First-principles data

With r2SCAN, we obtain for inverse perovskite Sr3SnO an average volume per atom of 27.3 Å³/atom.
Calculations on ordered MoSSe0.5Te0.5 [#156] with rev-vdW-DF2 yield an average volume per atom of 20.1 Å³/atom.
Calculations on MgPb2SnSe2S2 [Cm] (1 + 1 superlattice) with r2SCAN yield an average volume per atom of 25.3 Å³/atom.
With PBEsol, we obtain for TiCo2AsP [P3m1] (1 + 1 superlattice) an average volume per atom of 13.4 Å³/atom.
Calculations on CuGeAsS [R3m] with r2SCAN yield an average volume per atom of 20.0 Å³/atom.
Calculations on KInAs [C2/m] with PBEsol yield an average volume per atom of 30.5 Å³/atom.
With r2SCAN, we obtain for SrCaNb2O6 [P4/mmm] (1 + 1 superlattice) an average volume per atom of 13.0 Å³/atom.
Calculations on Fe1 Nb1 Ta1 [#69] with PBEsol yield an average volume per atom of 15.2 Å³/atom.
Calculations on ordered Ba0.5Ca0.5Se0.25S0.25Te0.5 [#6] (SL with (m, n) = (1, 1)) with r2SCAN yield an average volume per atom of 33.6 Å³/atom.
With SevenNet-0 (machine-learned potential), we obtain for ordered Mg0.5Zn0.5SnSb2 [#17] (SL with (m, n) = (2, 2)) an average volume per atom of 34.2 Å³/atom.
Calculations on Fe1 Zn1 Zr2 [#123] with AM05 yield an average volume per atom of 16.7 Å³/atom.
Calculations on Bi1 Cd1 Sb1 Zn2 [#156] (SL with (m, n) = (3, 3)) with SevenNet-0 (machine-learned potential) yield an average volume per atom of 25.9 Å³/atom.